Computed values

HSE06 on r2SCAN+rVV10 geometries gives gallium-doped Hf0.5Zr0.5O2 in the polar Pca2_1 phase, Ga on 12.5% of cation sites with compensating V_O on 3.12% of O sites (+2% biaxial strain relative to the polar phase's (001) plane, lowest-energy orientation for this phase, one Hf14Zr14Ga4O62 SQS cell) (remark: not checked against measurements; the polar phase is strongly distorted) an offset of the highest occupied level from that of the polar Pca2_1 film, aligned at the anions of -0.05 eV and an anion-aligned conduction band edge, with the polar Pca21 film's conduction band edge as zero of -0.01 eV.

HSE06 on r2SCAN+rVV10 geometries predicts that HfO2 in the orthorhombic Pbcn structure with 6.25% Al and 6.25% Nb substitution on the cation sublattice (0% biaxial strain relative to the polar phase's (001) plane, lowest-energy orientation for this phase, one Hf28Al2Nb2O64 SQS cell) (remark: not checked against measurements) has an offset of the highest occupied level from that of the polar Pca2_1 film, aligned at the anions of -0.21 eV and an anion-aligned conduction band edge, with the polar Pca21 film's conduction band edge as zero of 0.02 eV.

HSE06 on r2SCAN+rVV10 geometries predicts that beryllium-doped HfO2, antipolar orthorhombic phase (Pbca), 3.12% of cation sites doped, 1.56% of oxygen sites vacant as compensation (-2% biaxial strain relative to the polar phase's (111) plane, lowest-energy orientation for this phase, one Hf31BeO63 SQS cell) (remark: not checked against measurements) has an offset of the highest occupied level from that of the polar Pca2_1 film, aligned at the anions of -0.05 eV and an anion-aligned conduction band edge, with the polar Pca21 film's conduction band edge as zero of -0.15 eV.

HSE06 on r2SCAN+rVV10 geometries predicts that gadolinium-doped HfO2 in the polar Pca2_1 phase, Gd on 12.5% of cation sites with compensating V_O on 3.12% of O sites (0% biaxial strain relative to the polar phase's (001) plane, lowest-energy orientation for this phase, one Hf28Gd4O62 SQS cell) (remark: not checked against measurements; 4f levels left out) has an offset of the highest occupied level from that of the polar Pca2_1 film, aligned at the anions of 0.00 eV and an anion-aligned conduction band edge, with the polar Pca21 film's conduction band edge as zero of 0.00 eV.

HSE06 on r2SCAN+rVV10 geometries gives O-deficient, N-doped tetragonal HfO2 (P42/nmc) with 3.12% N on anion sites and 1.56% compensating vacancies on O sites (epitaxially constrained to the polar phase's 0% biaxially strained (001) plane, in its own most stable orientation, Hf32O61N2 cell) (remark: not checked against measurements; the tetragonal cell is distorted, and is tetragonal only on average) an offset of the highest occupied level from that of the polar Pca2_1 film, aligned at the anions of 0.27 eV and an anion-aligned conduction band edge, with the polar Pca21 film's conduction band edge as zero of 0.54 eV.